DFT results

formula  case  theory  remark  result
aqueous F⁻ attack on cluster-modeled low-k organosilicate (Si(CH3)(OH)2-OSiH3) with Si-O bond rupture  1 further explicit water, etchant at 1 mol/L, associative path  PBE0-D3(BJ)/SMD//B3LYP-D4  this method missed its lab check; with so few waters the separated reactants lie too high, so the etchant seems too reactive  complexation free energy at 25 °C (reactant complex minus separated reactants) -19.3 kJ mol⁻¹; G(TS1) − G(separated reactants) for Si–F formation at 25 °C 18.1 kJ mol⁻¹; Gibbs energy of the addition intermediate at 25 °C measured from the isolated reactants 9.8 kJ mol⁻¹; Gibbs free energy of TS2 (Si–O bond cleavage) relative to the separated reactants at 25 °C 26.9 kJ mol⁻¹; Gibbs free energy of the product complex relative to the separated reactants at 25 °C -6.8 kJ mol⁻¹
aqueous cleavage of the Ge-Si bond of Ge(OH)2-Si on an edge of a ten-atom cage cut from silicon and capped with H, as on a (100) face, with Si elsewhere (a cluster model of SiGe) by OH⁻  3 further explicit waters, etchant at 1 mol/L, associative path  r2SCAN-D4/SMD//B3LYP-D4  this method missed its lab check  complexation free energy at 25 °C (reactant complex minus separated reactants) -6.6 kJ mol⁻¹; G(TS1) − G(separated reactants) for Ge–O formation at 25 °C 32.1 kJ mol⁻¹; free energy of intermediate 1 (adduct) at 25 °C with respect to the separated reactants 22.9 kJ mol⁻¹; ΔG(separated reactants → Int2) at 25 °C, with the bond cleaved and a new substituent on the central atom 36.4 kJ mol⁻¹; free energy of the H-transfer transition state TS3 relative to the isolated reactants at 25 °C 49.9 kJ mol⁻¹; Gibbs free energy of the product complex relative to the separated reactants at 25 °C -2.3 kJ mol⁻¹